With r2SCAN on r2SCAN+rVV10 geometries, we obtain for one H2O molecule in a-SiO2 (energetically preferred site in one glass model, centered 2.75 Å from the nearest atom of the unperturbed network, closest approach H–O at 1.89 Å) (remark: not checked against measurements; a learned potential made the glass) an insertion energy (from the gas phase, negative when bound) of -0.29 eV.